Simulation summary

crystal & symmetry & method & span between the two doping limits [eV] \\
\hline
tetragonal Cu₂InAlSe₄ & I4̄, No. 82 & derived from HSE06, and from the study of doping limits (r²SCAN+rVV10, against HSE06's band edges) & 1.19 \\
monoclinic InGaO₃ & C2/m, No. 12 & derived from HSE06, and from the study of doping limits (r²SCAN+rVV10, against HSE06's band edges) & 4.39 \\
tetragonal Ca₃Ga₂N₄ & I4₁/acd, No. 142 & derived from HSE06, and from the study of doping limits (r²SCAN, against HSE06's band edges) & 0.93 \\
tetragonal Cu₂MgGeSe₄ & I4̄, No. 82 & derived from HSE06, and from the study of doping limits (r²SCAN, against HSE06's band edges) & 0.50 \\
wurtzite-stannite Cu2CdGeS4 & Pmn21 & derived from HSE06, and from the study of doping limits (r²SCAN, against HSE06's band edges) & 0.90 \\
rhombohedral MgTiN₂ & R3̄m, No. 166 & derived from HSE06, and from the study of doping limits (r²SCAN, against HSE06's band edges) & 0.76 \\
orthorhombic Cu₂CdGeTe₂Se₂ & Fmm2, No. 42 & derived from HSE06, and from the study of doping limits (r²SCAN+rVV10, against HSE06's band edges) & 0.56 \\
tetragonal Cu₂InBSe₄ & I4̄, No. 82 & derived from HSE06, and from the study of doping limits (r²SCAN+rVV10, against HSE06's band edges) & 0.94 \\
orthorhombic RbCu₂TaTe₄ & Ama2, No. 40 & derived from HSE06, and from the study of doping limits (r²SCAN+rVV10, against HSE06's band edges) & 1.74 \\
monoclinic CaV₂O₆ & C2/m, No. 12 & derived from HSE06, and from the study of doping limits (r²SCAN, against HSE06's band edges) & 2.10 \\
SrSi7P10 & P1 & derived from HSE06, and from the study of doping limits (r²SCAN, against HSE06's band edges) & 1.51 \\
orthorhombic ordered GaAs₀.₂₅P₀.₇₅ & Amm2, No. 38 & derived from HSE06, and from the study of doping limits (r²SCAN+rVV10, against HSE06's band edges) & 2.77 \\
BaLaCuSe3 & Pnma & derived from HSE06, and from the study of doping limits (r²SCAN+rVV10, against HSE06's band edges) & 1.49 \\
orthorhombic Mg₂ZnSeS₂ & Cmc2₁, No. 36 & derived from HSE06, and from the study of doping limits (r²SCAN+rVV10, against HSE06's band edges) & 3.54 \\
tetragonal InO & I4/mmm, No. 139 & derived from HSE06, and from the study of doping limits (r²SCAN, against HSE06's band edges) & 2.43 \\
pyrochlore La₂Sn₂O₇ & - & derived from HSE06, and from the study of doping limits (r²SCAN, against HSE06's band edges) & 3.38 \\